DFT results

Crystal	Symmetry	Theory	Volume per atom [Å³/atom]
Mg3Sc	Pm-3m	PET-MAD-S 1.6 (machine-learned potential)	23.2